{"formula": "HfW5N6", "sg": "P-31m", "xc": "MACE-MPA-0 (machine-learned potential)", "lowest q = 0 optical phonon frequency ν_opt (minus sign if imaginary) [1/cm]": 86.31}
{"formula": "ordered AlP0.8As0.2", "sg": "I-4", "xc": "PET-OMAD-S (machine-learned potential)", "lowest q = 0 optical phonon frequency ν_opt (minus sign if imaginary) [1/cm]": 128.4}
{"formula": "orthorhombic ZnSb", "sg": "Pbca", "case": "+2% uniaxial deformation along [100], cell otherwise fixed", "xc": "DFT-PBEsol", "lowest q = 0 optical phonon frequency ν_opt (minus sign if imaginary) [1/cm]": 33.94}
{"formula": "YTaO4", "sg": "P-4m2", "xc": "DFT-PBEsol", "lowest q = 0 optical phonon frequency ν_opt (minus sign if imaginary) [1/cm]": -163.2, "mean electronic dielectric constant ε∞": 5.922}
{"formula": "CuCo2Ni3", "sg": "C2/m", "xc": "MACE-MPA-0 (machine-learned potential)", "lowest q = 0 optical phonon frequency ν_opt (minus sign if imaginary) [1/cm]": 154.4}
{"formula": "Mo2Nb3N5", "sg": "R-3m", "xc": "PET-MAD-S 1.6 (machine-learned potential)", "lowest q = 0 optical phonon frequency ν_opt (minus sign if imaginary) [1/cm]": -172.4}
{"formula": "Sr2TiNbO6", "sg": "P4/mmm", "case": "+3% biaxial strain in the (001) plane, other dimensions held", "xc": "MACE-MPA-0 (machine-learned potential)", "lowest q = 0 optical phonon frequency ν_opt (minus sign if imaginary) [1/cm]": -104.5}
{"formula": "ordered W0.5Mo0.5Se3", "sg": "P4mm", "xc": "PET-OMAD-S (machine-learned potential)", "lowest q = 0 optical phonon frequency ν_opt (minus sign if imaginary) [1/cm]": -65.29}
{"formula": "CuFe2Se4", "sg": "Fd-3m", "xc": "SevenNet-l3i5 (machine-learned potential)", "lowest q = 0 optical phonon frequency ν_opt (minus sign if imaginary) [1/cm]": -89.46}
{"formula": "vacancy-ordered double perovskite Cs2HfI6", "case": "+1% equibiaxial strain in (110)", "xc": "PET-OMAD-S (machine-learned potential)", "lowest q = 0 optical phonon frequency ν_opt (minus sign if imaginary) [1/cm]": 12.90}
{"formula": "Al2Cu", "sg": "P-3m1", "xc": "PET-OMAD-S (machine-learned potential)", "lowest q = 0 optical phonon frequency ν_opt (minus sign if imaginary) [1/cm]": -49.83}
{"formula": "HfSnS2Se2", "sg": "P2/m", "xc": "PET-OMat-S+D3(BJ) (machine-learned potential)", "lowest q = 0 optical phonon frequency ν_opt (minus sign if imaginary) [1/cm]": 44.90}